Relaxed structures from a DFT study of W at the Σ19 (331)[1-10] symmetric tilt grain boundary in fcc Cu

They can include metastable forms and reference structures, such as a clean host or a free molecule. Learned potentials proposed many of the starting structures, and made any amorphous part.

A periodic cell (Cu223W), relaxed in r2SCAN with the first 40 atoms held:
224
Lattice="10.1135 0 0 5.0567 11.0209 0 0 0 23.4153" pbc="T T T"
Cu 6.321 10.588 0.041
Cu 8.849 10.588 0.041
Cu 11.377 10.588 0.041
Cu 13.906 10.588 0.041
Cu 3.793 7.366 0.924
Cu 6.321 7.366 0.924
Cu 8.849 7.366 0.924
Cu 11.377 7.366 0.924
Cu 2.528 1.456 1.102
Cu 5.057 1.456 1.102
Cu 7.585 1.456 1.102
Cu 10.113 1.456 1.102
Cu 3.793 3.481 1.735
Cu 6.321 3.481 1.735
Cu 8.849 3.481 1.735
Cu 11.377 3.481 1.735
Cu 5.057 9.271 1.764
Cu 7.585 9.271 1.764
Cu 10.113 9.271 1.764
Cu 12.641 9.271 1.764
Cu 2.528 3.761 21.651
Cu 5.057 3.761 21.651
Cu 7.585 3.761 21.651
Cu 10.113 3.761 21.651
Cu 6.321 8.992 21.681
Cu 8.849 8.992 21.681
Cu 11.377 8.992 21.681
Cu 13.906 8.992 21.681
Cu 5.057 6.966 22.313
Cu 7.585 6.966 22.313
Cu 10.113 6.966 22.313
Cu 12.641 6.966 22.313
Cu 1.264 1.856 22.492
Cu 3.793 1.856 22.492
Cu 6.321 1.856 22.492
Cu 8.849 1.856 22.492
Cu 3.793 5.078 23.374
Cu 6.321 5.078 23.374
Cu 8.849 5.078 23.374
Cu 11.377 5.078 23.374
Cu 5.056 5.626 2.312
Cu 7.584 5.629 2.307
Cu 10.113 5.63 2.307
Cu 12.642 5.629 2.308
Cu 1.263 0.127 2.715
Cu 3.793 0.131 2.718
Cu 6.318 0.131 2.718
Cu 8.847 0.127 2.715
Cu 3.796 7.698 3.332
Cu 6.315 7.698 3.333
Cu 8.847 7.698 3.338
Cu 11.376 7.697 3.337
Cu 2.529 2.153 3.488
Cu 5.056 2.157 3.491
Cu 7.582 2.153 3.488
Cu 10.112 2.151 3.458
Cu 3.79 4.244 4.121
Cu 6.32 4.244 4.12
Cu 8.842 4.247 4.105
Cu 11.383 4.246 4.106
Cu 5.055 9.685 4.28
Cu 7.585 9.69 4.279
Cu 10.112 9.691 4.284
Cu 12.638 9.689 4.279
Cu 10.112 6.248 4.907
Cu 5.054 6.258 4.92
Cu 7.576 6.265 4.911
Cu 12.648 6.265 4.91
Cu 1.264 0.68 5.137
Cu 6.319 0.686 5.15
Cu 8.846 0.681 5.137
Cu 3.791 0.687 5.15
Cu 10.111 2.748 5.8
Cu 8.853 8.247 5.848
Cu 11.37 8.247 5.847
Cu 6.32 8.26 5.85
Cu 13.902 8.26 5.849
Cu 2.527 2.748 5.863
Cu 5.055 2.749 5.862
Cu 7.583 2.748 5.861
Cu 3.795 4.817 6.564
Cu 6.311 4.818 6.564
Cu 8.834 4.826 6.552
Cu 11.389 4.827 6.552
Cu 7.596 10.243 6.777
Cu 12.626 10.242 6.775
Cu 5.054 10.255 6.777
Cu 10.11 10.254 6.79
Cu 5.054 6.841 7.425
Cu 7.577 6.839 7.427
Cu 10.111 6.832 7.427
Cu 12.647 6.84 7.427
Cu 1.284 1.22 7.585
Cu 3.8 1.246 7.598
Cu 6.308 1.244 7.599
Cu 8.822 1.218 7.586
Cu 2.56 3.344 8.238
Cu 5.053 3.348 8.229
Cu 7.546 3.345 8.235
W 10.11 3.328 8.253
Cu 6.319 8.834 8.37
Cu 8.847 8.82 8.376
Cu 11.376 8.82 8.376
Cu 13.904 8.835 8.37
Cu 3.797 5.386 8.998
Cu 6.31 5.386 8.998
Cu 8.829 5.407 9.017
Cu 11.392 5.407 9.015
Cu 5.052 10.902 9.402
Cu 7.59 10.886 9.406
Cu 10.11 10.884 9.407
Cu 12.628 10.886 9.406
Cu 5.053 7.266 9.949
Cu 1.293 1.998 10.03
Cu 3.802 2.013 9.985
Cu 6.303 2.014 9.986
Cu 8.81 1.998 10.03
Cu 7.565 7.276 9.96
Cu 10.109 7.262 9.959
Cu 12.653 7.276 9.959
Cu 2.53 4.049 10.618
Cu 5.052 4.046 10.607
Cu 7.575 4.049 10.616
Cu 10.111 4.067 10.664
Cu 6.305 9.18 10.788
Cu 8.843 9.156 10.795
Cu 11.37 9.154 10.796
Cu 13.908 9.179 10.789
Cu 3.791 5.937 11.67
Cu 6.311 5.936 11.669
Cu 8.835 5.949 11.678
Cu 11.381 5.951 11.68
Cu 1.26 0.406 11.802
Cu 3.782 0.419 11.76
Cu 6.334 0.418 11.759
Cu 8.857 0.405 11.803
Cu 3.798 3.653 12.64
Cu 6.318 3.652 12.639
Cu 8.84 3.657 12.658
Cu 11.388 3.659 12.66
Cu 5.055 9.526 12.827
Cu 7.582 9.537 12.821
Cu 12.641 9.537 12.822
Cu 10.111 9.556 12.819
Cu 2.532 1.748 13.482
Cu 5.058 1.74 13.477
Cu 7.583 1.747 13.481
Cu 10.115 1.755 13.498
Cu 3.791 7.517 13.459
Cu 6.321 7.517 13.459
Cu 8.852 7.53 13.463
Cu 11.373 7.532 13.463
Cu 2.531 5.381 14.034
Cu 5.057 5.379 14.04
Cu 7.582 5.381 14.034
Cu 10.113 5.383 14.026
Cu 6.32 10.882 14.431
Cu 8.848 10.881 14.429
Cu 11.38 10.88 14.429
Cu 13.908 10.881 14.431
Cu 3.796 3.311 15.056
Cu 6.32 3.311 15.055
Cu 8.848 3.311 15.066
Cu 11.38 3.311 15.067
Cu 5.058 8.857 15.206
Cu 7.584 8.858 15.201
Cu 10.114 8.858 15.206
Cu 12.645 8.858 15.202
Cu 3.792 6.769 15.837
Cu 6.322 6.768 15.837
Cu 8.849 6.767 15.834
Cu 11.379 6.767 15.834
Cu 2.529 1.317 15.998
Cu 5.057 1.316 15.995
Cu 7.584 1.315 15.998
Cu 10.113 1.315 16.006
Cu 2.531 4.754 16.634
Cu 5.058 4.754 16.637
Cu 7.584 4.753 16.635
Cu 10.114 4.756 16.632
Cu 6.322 10.323 16.863
Cu 8.849 10.323 16.861
Cu 11.377 10.322 16.861
Cu 13.905 10.323 16.863
Cu 1.264 2.749 17.569
Cu 3.795 2.748 17.566
Cu 6.319 2.748 17.566
Cu 8.849 2.749 17.57
Cu 5.057 8.262 17.571
Cu 7.586 8.262 17.567
Cu 10.113 8.26 17.572
Cu 12.641 8.263 17.568
Cu 3.792 6.2 18.275
Cu 6.322 6.2 18.275
Cu 8.849 6.199 18.275
Cu 11.378 6.199 18.274
Cu 2.529 0.747 18.502
Cu 5.056 0.745 18.501
Cu 7.584 0.747 18.503
Cu 10.113 0.745 18.507
Cu 2.529 4.182 19.134
Cu 5.057 4.183 19.135
Cu 7.584 4.182 19.134
Cu 10.113 4.183 19.134
Cu 6.321 9.755 19.305
Cu 8.848 9.754 19.304
Cu 11.377 9.754 19.304
Cu 13.905 9.754 19.305
Cu 5.055 7.665 19.936
Cu 7.584 7.665 19.934
Cu 10.112 7.664 19.936
Cu 12.64 7.665 19.934
Cu 1.264 2.189 20.079
Cu 3.793 2.189 20.078
Cu 6.319 2.189 20.078
Cu 8.849 2.189 20.08
Cu 3.792 5.64 20.701
Cu 6.32 5.64 20.701
Cu 8.848 5.639 20.701
Cu 11.377 5.639 20.7
Cu 2.529 0.121 21.105
Cu 5.056 0.118 21.103
Cu 7.584 0.121 21.105
Cu 10.113 0.119 21.11

A periodic cell (Cu223W), relaxed in r2SCAN with the first 40 atoms held:
224
Lattice="10.1135 0 0 5.0567 11.0209 0 0 0 23.4153" pbc="T T T"
Cu 6.321 10.588 0.041
Cu 8.849 10.588 0.041
Cu 11.377 10.588 0.041
Cu 13.906 10.588 0.041
Cu 3.793 7.366 0.924
Cu 6.321 7.366 0.924
Cu 8.849 7.366 0.924
Cu 11.377 7.366 0.924
Cu 2.528 1.456 1.102
Cu 5.057 1.456 1.102
Cu 7.585 1.456 1.102
Cu 10.113 1.456 1.102
Cu 3.793 3.481 1.735
Cu 6.321 3.481 1.735
Cu 8.849 3.481 1.735
Cu 11.377 3.481 1.735
Cu 5.057 9.271 1.764
Cu 7.585 9.271 1.764
Cu 10.113 9.271 1.764
Cu 12.641 9.271 1.764
Cu 2.528 3.761 21.651
Cu 5.057 3.761 21.651
Cu 7.585 3.761 21.651
Cu 10.113 3.761 21.651
Cu 6.321 8.992 21.681
Cu 8.849 8.992 21.681
Cu 11.377 8.992 21.681
Cu 13.906 8.992 21.681
Cu 5.057 6.966 22.313
Cu 7.585 6.966 22.313
Cu 10.113 6.966 22.313
Cu 12.641 6.966 22.313
Cu 1.264 1.856 22.492
Cu 3.793 1.856 22.492
Cu 6.321 1.856 22.492
Cu 8.849 1.856 22.492
Cu 3.793 5.078 23.374
Cu 6.321 5.078 23.374
Cu 8.849 5.078 23.374
Cu 11.377 5.078 23.374
Cu 5.056 5.633 2.31
Cu 7.586 5.631 2.312
Cu 10.112 5.631 2.307
Cu 12.64 5.631 2.313
Cu 1.263 0.131 2.715
Cu 3.79 0.131 2.713
Cu 6.32 0.13 2.713
Cu 8.847 0.13 2.715
Cu 3.791 7.698 3.34
Cu 6.318 7.698 3.34
Cu 8.847 7.699 3.34
Cu 11.376 7.698 3.341
Cu 2.527 2.161 3.481
Cu 5.056 2.159 3.478
Cu 7.584 2.161 3.481
Cu 10.112 2.164 3.474
Cu 3.794 4.255 4.113
Cu 6.318 4.254 4.113
Cu 8.848 4.254 4.112
Cu 11.376 4.254 4.113
Cu 5.055 9.693 4.282
Cu 7.584 9.693 4.28
Cu 10.111 9.694 4.28
Cu 12.639 9.692 4.28
Cu 5.055 6.265 4.928
Cu 7.583 6.262 4.926
Cu 10.112 6.265 4.923
Cu 12.641 6.262 4.926
Cu 1.259 0.7 5.133
Cu 3.791 0.697 5.134
Cu 6.32 0.697 5.134
Cu 8.853 0.699 5.132
Cu 2.527 2.766 5.841
Cu 5.056 2.768 5.843
Cu 7.584 2.766 5.841
Cu 10.111 2.764 5.842
Cu 6.32 8.266 5.857
Cu 8.846 8.26 5.855
Cu 11.377 8.26 5.856
Cu 13.902 8.266 5.858
Cu 3.79 4.824 6.567
Cu 6.319 4.823 6.567
Cu 8.846 4.821 6.556
Cu 11.377 4.821 6.557
Cu 5.054 10.276 6.782
Cu 7.578 10.281 6.77
Cu 10.111 10.264 6.77
Cu 12.645 10.281 6.769
Cu 5.056 6.839 7.436
Cu 7.576 6.837 7.437
Cu 12.648 6.838 7.438
Cu 10.111 6.836 7.454
Cu 1.26 1.281 7.567
Cu 3.795 1.271 7.56
Cu 6.314 1.271 7.559
Cu 8.849 1.281 7.567
Cu 2.535 3.35 8.211
Cu 7.574 3.348 8.21
Cu 5.054 3.359 8.221
Cu 10.111 3.359 8.216
Cu 6.316 8.833 8.363
Cu 8.84 8.834 8.359
Cu 11.385 8.834 8.359
Cu 13.908 8.834 8.364
Cu 3.799 5.383 9.008
Cu 6.311 5.382 9.008
Cu 8.822 5.368 8.989
Cu 11.401 5.368 8.99
Cu 7.565 10.934 9.341
Cu 12.656 10.933 9.34
Cu 5.054 10.925 9.364
Cu 10.111 10.937 9.35
Cu 3.785 2.016 9.949
Cu 6.32 2.015 9.949
Cu 1.254 2.031 9.964
Cu 8.851 2.031 9.964
Cu 5.053 7.271 9.962
Cu 7.559 7.276 10
Cu 12.662 7.275 10.002
W 10.111 7.279 10.078
Cu 2.537 4.027 10.605
Cu 5.053 4.018 10.611
Cu 7.57 4.025 10.604
Cu 10.11 4.059 10.603
Cu 6.297 9.216 10.764
Cu 13.919 9.217 10.764
Cu 8.793 9.298 10.75
Cu 11.424 9.3 10.751
Cu 3.807 5.903 11.682
Cu 6.294 5.903 11.68
Cu 8.795 5.864 11.736
Cu 11.417 5.865 11.737
Cu 1.275 0.447 11.759
Cu 8.846 0.449 11.761
Cu 3.8 0.488 11.785
Cu 6.321 0.49 11.787
Cu 3.789 3.613 12.641
Cu 6.33 3.613 12.64
Cu 8.854 3.566 12.62
Cu 11.38 3.566 12.62
Cu 5.056 9.55 12.814
Cu 10.113 9.541 12.773
Cu 7.578 9.55 12.808
Cu 12.648 9.55 12.81
Cu 6.322 7.513 13.448
Cu 8.853 7.52 13.432
Cu 11.375 7.52 13.433
Cu 2.534 1.719 13.524
Cu 5.059 1.74 13.528
Cu 7.585 1.72 13.527
Cu 10.116 1.705 13.51
Cu 3.794 7.513 13.451
Cu 7.583 5.35 14.037
Cu 10.114 5.342 14.014
Cu 2.533 5.35 14.036
Cu 5.058 5.361 14.028
Cu 6.326 10.854 14.444
Cu 8.858 10.853 14.429
Cu 11.372 10.854 14.43
Cu 13.905 10.854 14.444
Cu 3.797 3.3 15.07
Cu 6.318 3.3 15.072
Cu 8.852 3.301 15.057
Cu 11.378 3.301 15.056
Cu 5.059 8.836 15.196
Cu 7.591 8.836 15.192
Cu 10.116 8.838 15.181
Cu 12.64 8.836 15.193
Cu 3.793 6.752 15.829
Cu 6.325 6.752 15.829
Cu 8.852 6.751 15.816
Cu 11.378 6.751 15.816
Cu 2.531 1.301 16.008
Cu 5.057 1.293 16.016
Cu 7.584 1.3 16.009
Cu 10.115 1.301 16.008
Cu 2.53 4.743 16.638
Cu 5.058 4.748 16.636
Cu 7.587 4.743 16.638
Cu 10.115 4.746 16.628
Cu 6.323 10.305 16.865
Cu 8.848 10.303 16.861
Cu 11.379 10.304 16.862
Cu 13.906 10.306 16.865
Cu 1.265 2.742 17.568
Cu 3.795 2.741 17.572
Cu 6.319 2.74 17.573
Cu 8.85 2.741 17.569
Cu 5.058 8.248 17.563
Cu 7.585 8.245 17.564
Cu 10.114 8.248 17.557
Cu 12.642 8.246 17.565
Cu 3.792 6.191 18.274
Cu 6.322 6.191 18.275
Cu 8.85 6.191 18.269
Cu 11.378 6.192 18.268
Cu 2.529 0.738 18.504
Cu 5.056 0.733 18.506
Cu 7.584 0.738 18.504
Cu 10.113 0.737 18.505
Cu 2.529 4.176 19.137
Cu 5.057 4.178 19.137
Cu 7.585 4.176 19.137
Cu 10.113 4.178 19.132
Cu 6.321 9.746 19.303
Cu 8.849 9.745 19.302
Cu 11.377 9.745 19.302
Cu 13.905 9.745 19.303
Cu 5.056 7.66 19.932
Cu 7.585 7.66 19.935
Cu 10.112 7.659 19.93
Cu 12.64 7.66 19.935
Cu 1.264 2.186 20.078
Cu 3.794 2.185 20.079
Cu 6.32 2.184 20.08
Cu 8.849 2.184 20.079
Cu 3.791 5.638 20.701
Cu 6.321 5.638 20.702
Cu 8.849 5.638 20.699
Cu 11.376 5.638 20.699
Cu 2.528 0.118 21.102
Cu 5.057 0.117 21.106
Cu 7.585 0.118 21.104
Cu 10.114 0.117 21.106

A periodic cell (Cu223W), relaxed in r2SCAN with the first 40 atoms held:
224
Lattice="10.1135 0 0 5.0567 11.0209 0 0 0 23.4153" pbc="T T T"
Cu 6.321 10.588 0.041
Cu 8.849 10.588 0.041
Cu 11.377 10.588 0.041
Cu 13.906 10.588 0.041
Cu 3.793 7.366 0.924
Cu 6.321 7.366 0.924
Cu 8.849 7.366 0.924
Cu 11.377 7.366 0.924
Cu 2.528 1.456 1.102
Cu 5.057 1.456 1.102
Cu 7.585 1.456 1.102
Cu 10.113 1.456 1.102
Cu 3.793 3.481 1.735
Cu 6.321 3.481 1.735
Cu 8.849 3.481 1.735
Cu 11.377 3.481 1.735
Cu 5.057 9.271 1.764
Cu 7.585 9.271 1.764
Cu 10.113 9.271 1.764
Cu 12.641 9.271 1.764
Cu 2.528 3.761 21.651
Cu 5.057 3.761 21.651
Cu 7.585 3.761 21.651
Cu 10.113 3.761 21.651
Cu 6.321 8.992 21.681
Cu 8.849 8.992 21.681
Cu 11.377 8.992 21.681
Cu 13.906 8.992 21.681
Cu 5.057 6.966 22.313
Cu 7.585 6.966 22.313
Cu 10.113 6.966 22.313
Cu 12.641 6.966 22.313
Cu 1.264 1.856 22.492
Cu 3.793 1.856 22.492
Cu 6.321 1.856 22.492
Cu 8.849 1.856 22.492
Cu 3.793 5.078 23.374
Cu 6.321 5.078 23.374
Cu 8.849 5.078 23.374
Cu 11.377 5.078 23.374
Cu 5.058 5.625 2.313
Cu 7.584 5.626 2.313
Cu 10.112 5.628 2.308
Cu 12.642 5.628 2.309
Cu 1.263 0.132 2.704
Cu 3.792 0.128 2.715
Cu 6.32 0.126 2.713
Cu 8.847 0.128 2.715
Cu 3.793 7.691 3.337
Cu 6.32 7.687 3.339
Cu 8.847 7.692 3.336
Cu 11.377 7.696 3.334
Cu 2.526 2.153 3.48
Cu 5.058 2.155 3.481
Cu 7.581 2.155 3.481
Cu 10.112 2.154 3.48
Cu 3.793 4.239 4.12
Cu 6.32 4.244 4.124
Cu 8.846 4.24 4.12
Cu 11.377 4.244 4.095
Cu 5.062 9.688 4.27
Cu 7.577 9.688 4.271
Cu 10.111 9.685 4.279
Cu 12.642 9.685 4.279
Cu 10.108 6.25 4.908
Cu 12.646 6.249 4.909
Cu 5.054 6.25 4.929
Cu 7.585 6.251 4.928
Cu 1.263 0.678 5.13
Cu 3.792 0.684 5.133
Cu 6.32 0.685 5.137
Cu 8.848 0.684 5.133
Cu 2.529 2.744 5.841
Cu 10.111 2.745 5.84
Cu 11.376 8.241 5.839
Cu 3.804 8.262 5.841
Cu 8.836 8.261 5.841
Cu 5.056 2.749 5.853
Cu 7.584 2.748 5.852
Cu 6.32 8.25 5.855
Cu 11.376 4.799 6.535
Cu 3.794 4.807 6.576
Cu 6.32 4.81 6.576
Cu 8.845 4.808 6.574
Cu 10.119 10.243 6.771
Cu 12.633 10.242 6.771
Cu 5.054 10.255 6.771
Cu 7.585 10.255 6.772
Cu 5.062 6.823 7.438
Cu 7.578 6.823 7.438
Cu 10.094 6.836 7.409
Cu 12.662 6.837 7.41
Cu 1.262 1.244 7.558
Cu 3.805 1.235 7.559
Cu 6.319 1.247 7.576
Cu 8.834 1.235 7.559
Cu 2.549 3.308 8.214
Cu 5.065 3.339 8.227
Cu 7.574 3.338 8.227
Cu 10.089 3.308 8.215
Cu 6.32 8.821 8.364
Cu 8.843 8.821 8.364
Cu 11.377 8.807 8.366
Cu 13.911 8.822 8.364
Cu 3.816 5.366 9.035
Cu 6.32 5.367 9.023
Cu 8.824 5.368 9.033
W 11.376 5.36 9.046
Cu 5.056 10.886 9.359
Cu 7.58 10.886 9.359
Cu 10.113 10.875 9.364
Cu 12.637 10.875 9.365
Cu 1.26 1.971 9.941
Cu 3.809 1.97 9.937
Cu 8.826 1.971 9.938
Cu 6.318 1.982 9.955
Cu 5.06 7.271 9.967
Cu 7.575 7.27 9.968
Cu 10.082 7.306 9.99
Cu 12.668 7.307 9.989
Cu 5.061 3.99 10.629
Cu 7.575 3.992 10.628
Cu 2.555 3.931 10.661
Cu 10.08 3.934 10.662
Cu 6.316 9.184 10.779
Cu 8.821 9.219 10.779
Cu 11.371 9.199 10.781
Cu 13.923 9.22 10.78
Cu 3.789 5.905 11.672
Cu 6.315 5.914 11.663
Cu 8.842 5.905 11.673
Cu 11.374 5.892 11.662
Cu 1.265 0.431 11.765
Cu 6.322 0.432 11.772
Cu 3.789 0.456 11.772
Cu 8.854 0.456 11.774
Cu 3.817 3.661 12.694
Cu 6.323 3.659 12.668
Cu 8.827 3.66 12.695
Cu 11.378 3.66 12.682
Cu 5.057 9.553 12.818
Cu 7.581 9.553 12.817
Cu 10.103 9.555 12.807
Cu 12.648 9.555 12.808
Cu 3.793 7.524 13.441
Cu 6.32 7.525 13.437
Cu 8.846 7.524 13.441
Cu 11.377 7.525 13.434
Cu 5.062 1.745 13.497
Cu 7.581 1.745 13.499
Cu 2.53 1.753 13.491
Cu 10.114 1.753 13.492
Cu 5.058 5.394 14.045
Cu 7.584 5.394 14.045
Cu 2.528 5.392 14.051
Cu 10.114 5.392 14.05
Cu 6.322 10.884 14.43
Cu 8.848 10.883 14.43
Cu 11.378 10.875 14.424
Cu 13.908 10.882 14.43
Cu 3.791 3.313 15.084
Cu 6.321 3.316 15.074
Cu 8.851 3.312 15.085
Cu 11.378 3.316 15.078
Cu 5.059 8.855 15.195
Cu 7.586 8.855 15.194
Cu 10.114 8.855 15.189
Cu 12.643 8.855 15.189
Cu 3.794 6.775 15.837
Cu 6.322 6.774 15.834
Cu 8.849 6.775 15.837
Cu 11.378 6.774 15.835
Cu 2.528 1.315 16.003
Cu 5.056 1.313 16.002
Cu 7.585 1.312 16.003
Cu 10.114 1.314 16.003
Cu 2.529 4.762 16.648
Cu 5.057 4.762 16.641
Cu 7.586 4.762 16.641
Cu 10.114 4.762 16.648
Cu 6.321 10.32 16.858
Cu 8.849 10.319 16.86
Cu 11.377 10.322 16.854
Cu 13.907 10.319 16.86
Cu 3.793 2.749 17.574
Cu 6.321 2.749 17.572
Cu 8.848 2.748 17.575
Cu 1.264 2.751 17.571
Cu 5.058 8.262 17.568
Cu 7.583 8.262 17.568
Cu 10.114 8.264 17.564
Cu 12.641 8.264 17.563
Cu 3.793 6.205 18.279
Cu 6.321 6.202 18.278
Cu 8.849 6.205 18.278
Cu 11.378 6.204 18.279
Cu 2.528 0.744 18.501
Cu 5.056 0.744 18.503
Cu 7.584 0.744 18.502
Cu 10.113 0.744 18.501
Cu 2.528 4.183 19.14
Cu 5.056 4.183 19.137
Cu 7.585 4.184 19.137
Cu 10.113 4.184 19.14
Cu 6.321 9.755 19.302
Cu 8.848 9.753 19.303
Cu 11.377 9.754 19.301
Cu 13.906 9.753 19.304
Cu 5.056 7.666 19.936
Cu 7.583 7.666 19.936
Cu 10.112 7.667 19.934
Cu 12.641 7.667 19.934
Cu 1.264 2.188 20.078
Cu 3.792 2.187 20.079
Cu 6.321 2.189 20.081
Cu 8.85 2.186 20.08
Cu 3.792 5.64 20.703
Cu 6.32 5.64 20.702
Cu 8.848 5.641 20.702
Cu 11.377 5.641 20.703
Cu 2.528 0.119 21.104
Cu 5.056 0.119 21.106
Cu 7.585 0.119 21.104
Cu 10.114 0.119 21.103

A slab (Cu223W), relaxed in r2SCAN with the first 40 atoms held:
224
Lattice="10.1135 0 0 5.0567 11.0209 0 0 0 35.09" pbc="T T F"
Cu 2.552 3.727 16.193
Cu 5.08 3.727 16.193
Cu 7.609 3.727 16.193
Cu 10.136 3.727 16.193
Cu 6.344 9.017 16.222
Cu 8.873 9.017 16.222
Cu 11.401 9.017 16.222
Cu 13.929 9.017 16.222
Cu 5.08 7.002 16.866
Cu 7.609 7.002 16.866
Cu 10.136 7.002 16.866
Cu 12.665 7.002 16.866
Cu 1.288 1.802 16.977
Cu 3.816 1.802 16.977
Cu 6.344 1.802 16.977
Cu 8.873 1.802 16.977
Cu 3.816 5.092 17.889
Cu 6.344 5.092 17.889
Cu 8.873 5.092 17.889
Cu 11.401 5.092 17.889
Cu 6.344 10.6 18.014
Cu 8.873 10.6 18.014
Cu 11.401 10.6 18.014
Cu 13.929 10.6 18.014
Cu 3.816 7.354 18.901
Cu 6.344 7.354 18.901
Cu 8.873 7.354 18.901
Cu 11.401 7.354 18.901
Cu 2.552 1.525 19.023
Cu 5.08 1.525 19.023
Cu 7.609 1.525 19.023
Cu 10.136 1.525 19.023
Cu 3.816 3.534 19.698
Cu 6.344 3.534 19.698
Cu 8.873 3.534 19.698
Cu 11.401 3.534 19.698
Cu 5.08 9.261 19.727
Cu 7.609 9.261 19.727
Cu 10.136 9.261 19.727
Cu 12.665 9.261 19.727
Cu 5.086 5.944 6.298
Cu 1.299 0.434 6.461
Cu 3.824 0.444 6.46
Cu 6.348 0.444 6.46
Cu 8.873 0.432 6.461
Cu 7.621 5.906 6.493
Cu 10.143 5.924 6.477
Cu 12.666 5.903 6.493
Cu 3.806 3.833 7.046
Cu 6.366 3.836 7.048
Cu 8.897 3.889 7.16
Cu 11.388 3.887 7.158
Cu 10.142 9.447 7.17
Cu 5.086 9.462 7.163
Cu 7.628 9.461 7.173
Cu 12.656 9.461 7.174
Cu 3.813 7.473 7.92
Cu 6.356 7.472 7.919
Cu 2.545 1.907 7.963
Cu 5.085 1.902 7.969
Cu 7.624 1.908 7.962
Cu 10.141 1.902 7.958
Cu 8.885 7.451 7.953
Cu 11.399 7.45 7.954
W 5.083 5.341 8.657
Cu 2.521 5.351 8.829
Cu 7.646 5.353 8.83
Cu 10.14 5.367 8.828
Cu 6.346 10.875 8.84
Cu 8.877 10.887 8.843
Cu 11.403 10.887 8.843
Cu 13.934 10.876 8.84
Cu 3.805 3.293 9.62
Cu 6.362 3.294 9.62
Cu 8.883 3.301 9.624
Cu 11.396 3.3 9.624
Cu 5.082 8.852 9.639
Cu 7.613 8.853 9.636
Cu 10.14 8.859 9.646
Cu 12.666 8.853 9.637
Cu 3.815 6.818 10.428
Cu 6.351 6.819 10.428
Cu 8.881 6.829 10.441
Cu 11.399 6.828 10.441
Cu 2.547 1.281 10.47
Cu 5.083 1.289 10.473
Cu 7.619 1.281 10.471
Cu 10.14 1.286 10.46
Cu 2.551 4.753 11.246
Cu 5.084 4.758 11.234
Cu 7.615 4.753 11.247
Cu 10.14 4.761 11.239
Cu 6.341 10.295 11.309
Cu 8.873 10.305 11.309
Cu 11.406 10.305 11.31
Cu 13.939 10.295 11.309
Cu 1.291 2.719 12.09
Cu 3.818 2.716 12.094
Cu 6.347 2.717 12.095
Cu 8.876 2.718 12.09
Cu 5.083 8.274 12.098
Cu 7.614 8.292 12.097
Cu 10.14 8.291 12.1
Cu 12.665 8.293 12.097
Cu 3.817 6.217 12.855
Cu 6.349 6.217 12.856
Cu 8.874 6.221 12.855
Cu 11.406 6.219 12.855
Cu 2.553 0.712 12.978
Cu 5.083 0.708 12.977
Cu 7.613 0.712 12.978
Cu 10.139 0.715 12.971
Cu 2.555 4.17 13.688
Cu 5.084 4.173 13.691
Cu 7.612 4.171 13.687
Cu 10.14 4.175 13.683
Cu 6.346 9.747 13.806
Cu 8.878 9.749 13.813
Cu 11.402 9.748 13.814
Cu 13.933 9.747 13.806
Cu 5.084 7.678 14.488
Cu 7.611 7.678 14.487
Cu 10.141 7.675 14.486
Cu 12.67 7.677 14.485
Cu 1.29 2.162 14.576
Cu 3.821 2.158 14.575
Cu 6.348 2.159 14.575
Cu 8.878 2.161 14.576
Cu 3.818 5.636 15.269
Cu 6.347 5.636 15.271
Cu 8.875 5.634 15.271
Cu 11.402 5.634 15.271
Cu 2.553 0.102 15.588
Cu 5.082 0.105 15.596
Cu 7.611 0.102 15.591
Cu 10.138 0.102 15.589
Cu 5.08 5.649 20.299
Cu 7.609 5.649 20.299
Cu 10.137 5.649 20.299
Cu 12.665 5.649 20.299
Cu 1.289 0.157 20.623
Cu 3.817 0.157 20.625
Cu 6.344 0.157 20.624
Cu 8.872 0.157 20.623
Cu 3.813 7.695 21.319
Cu 6.343 7.695 21.319
Cu 8.87 7.695 21.319
Cu 11.399 7.695 21.319
Cu 2.551 2.192 21.416
Cu 5.079 2.192 21.416
Cu 7.606 2.192 21.415
Cu 10.135 2.191 21.415
Cu 3.813 4.27 22.094
Cu 6.342 4.27 22.094
Cu 8.87 4.269 22.094
Cu 11.399 4.269 22.095
Cu 5.078 9.71 22.214
Cu 7.607 9.71 22.215
Cu 10.135 9.71 22.216
Cu 12.663 9.71 22.215
Cu 5.078 6.258 22.921
Cu 7.606 6.258 22.921
Cu 10.135 6.257 22.92
Cu 12.663 6.258 22.921
Cu 1.286 0.733 23.04
Cu 3.814 0.733 23.042
Cu 6.343 0.734 23.042
Cu 8.871 0.734 23.041
Cu 2.552 2.804 23.804
Cu 5.08 2.804 23.803
Cu 7.607 2.804 23.804
Cu 10.136 2.804 23.802
Cu 3.815 8.26 23.814
Cu 6.343 8.26 23.814
Cu 8.872 8.259 23.815
Cu 11.4 8.259 23.815
Cu 3.814 4.831 24.587
Cu 6.343 4.831 24.587
Cu 8.871 4.83 24.587
Cu 11.4 4.83 24.587
Cu 5.079 10.302 24.664
Cu 7.607 10.301 24.665
Cu 10.135 10.301 24.665
Cu 12.664 10.301 24.664
Cu 5.079 6.824 25.436
Cu 7.608 6.824 25.436
Cu 10.136 6.823 25.436
Cu 12.664 6.824 25.436
Cu 1.287 1.327 25.457
Cu 3.816 1.327 25.458
Cu 6.344 1.327 25.458
Cu 8.872 1.328 25.457
Cu 2.551 3.383 26.229
Cu 5.079 3.383 26.228
Cu 7.607 3.383 26.229
Cu 10.136 3.383 26.228
Cu 6.343 8.856 26.263
Cu 8.872 8.855 26.263
Cu 11.4 8.856 26.263
Cu 13.928 8.857 26.263
Cu 3.815 5.426 27.103
Cu 6.343 5.426 27.104
Cu 8.871 5.426 27.104
Cu 11.4 5.426 27.104
Cu 5.08 10.937 27.141
Cu 7.609 10.936 27.14
Cu 10.137 10.936 27.141
Cu 12.665 10.936 27.14
Cu 1.287 1.923 27.894
Cu 3.815 1.922 27.895
Cu 6.344 1.922 27.895
Cu 8.872 1.923 27.894
Cu 5.08 7.402 27.911
Cu 7.608 7.402 27.911
Cu 10.136 7.402 27.911
Cu 12.665 7.402 27.911
Cu 2.551 3.932 28.594
Cu 5.08 3.932 28.594
Cu 7.608 3.932 28.595
Cu 10.137 3.932 28.594
Cu 6.345 9.418 28.613
Cu 8.874 9.417 28.614
Cu 11.402 9.417 28.614
Cu 13.931 9.418 28.613
